First-principles data

Mg2SiTe4 (I-42m) by DFT-PBEsol → bulk modulus B 23 GPa
InPdSb4 (#123) by DFT-PBEsol → mean atomic volume 27 Å^3/atom
Zn2Sn2As3P (C2) by DFT-r2SCAN → E_form -0.3 eV per atom
Mn3Pd3PtFe (#25) by PBEsol+DMFT (remark: not the ground state) → maximum dynamically screened moment of a d shell in the paramagnetic state 3.990 Bohr magnetons, highest instantaneous on-site magnetic moment of the d electrons 4.081 Bohr magnetons
VNb3O8F4 (#25) by DFT-r2SCAN → mean atomic volume 15 Å^3/atom
Cu10Au3AgMg2 (#8) by DFT-PBEsol → DOS within ~0.4 eV of E_F 0.331 states/eV per atom
USb (#194), wurtzite-type initial configuration by DFT-PBEsol (remark: without LO-TO splitting) → maximum zone-center phonon frequency (no LO-TO splitting) 162 cm^-1
Zr3HfGeO10 (#160) by DFT-r2SCAN (remark: doubtful) → electron effective mass m* 4.06 m_e
GaAu3La4 (#25) by r2SCAN+SOC → computed VBM–CBM gap 0.0 eV
NiYGeSi (#63) by DFT-PBEsol → E_form -0.9 eV per atom
MgY3Al2 (P4/mmm) by DFT-HSE06 → E_form -0.4 eV per atom
Sc3Ca2S6 (#12) by DFT (LDA) (remark: doubtful: it includes the strain energy of another functional's geometry) → E_form -2.2 eV per atom
CNAS (Ca3Al3Si2NbO14) by MACE-MPA-0 (machine-learned potential) → G_Hill 41.86 GPa, Young's modulus (Voigt–Reuss–Hill average) 110.4 GPa, elastic stiffness c11 142.0 GPa, elastic stiffness c12 67.38 GPa, elastic stiffness c13 73.28 GPa, elastic stiffness c33 220.4 GPa
Sn4Co (#125) by DFT-HSE06 → mean atomic volume 22 Å^3/atom
TiNbMo6 (P4/mmm), +3% shear strain between [110] and [001] by DFT (LDA) → DOS within ~0.2 eV of E_F 0.614 states/eV per atom
AgPd8 (#139) by SevenNet-l3i5 (machine-learned potential) (remark: without LO-TO splitting) → maximum zone-center phonon frequency (no LO-TO splitting) 166 cm^-1
IrRuLaAsP (#44) by DFT-PBEsol → mean atomic volume 18 Å^3/atom
SnTaO3 (C2), +1.6% biaxial strain in the (100) plane by DFT-r2SCAN → strain energy 2.351 meV per atom, mean in-plane normal stress in the tension-positive convention 1.623 GPa
La2GdO4Cl (#123) by PBEsol+SOC → maximum site-projected spin moment 6.733 Bohr magnetons, maximum on-site orbital magnetic moment (absolute value) 0.017 Bohr magnetons
ReTiS4 (#164), at 3 GPa by DFT-HSE06 → computed VBM–CBM gap 0.0 eV
GaNb4C2 (#166), under uniaxial strain of +1% in the [11-20] direction by PET-MAD-S 1.6 (machine-learned potential) → strain energy 0.977 meV per atom, uniaxial stress (+ tensile, − compressive) 2.303 GPa
FeBr2 (#12), with the lattice vectors of MnBr2 by DFT-HSE06 (remark: doubtful) → computed VBM–CBM gap 3.1 eV
SbGaO2S (P4mm) by DFT-HSE06 → computed E_g^dir 3.480 eV, harmonic mean of the directional hole effective masses 0.592 m_e
Mg2HgS2Te (I-4m2) by PET-OMat-S (machine-learned potential) (remark: without LO-TO splitting) → maximum zone-center phonon frequency (no LO-TO splitting) 321 cm^-1
Ta8V3CrIr4 (Pm-3m) by OFR2 → DOS within ~0.4 eV of E_F 0.643 states/eV per atom
SnNi3Y2Ge4 (#115) by BEEF-vdW → DOS within ~0.2 eV of E_F 0.334 states/eV per atom
ScNbF8 (Amm2) by G0W0+BSE → electron–hole binding energy of the lowest direct excitonic state 1.964 eV, lowest bright exciton energy 7.259 eV, n(589 nm) with excitonic effects 1.595
Mo3W2Ta3 (#44) by DFT-r2SCAN → E_form -0.1 eV per atom
IrF4 (Fdd2), +1% biaxial strain in the (100) plane by optPBE-vdW → net magnetization 0.2 Bohr magnetons per atom
IrRbS2 (#164) by HISS → computed VBM–CBM gap 3.0 eV
LiBi2NbO6 (R3) by MACE-MPA-0 (machine-learned potential) → bulk modulus B 51 GPa
Fe4As3PSe4 (#2), P-1-ordered, unlike-pair fraction 50% by DFT-r2SCAN → mean atomic volume 15 Å^3/atom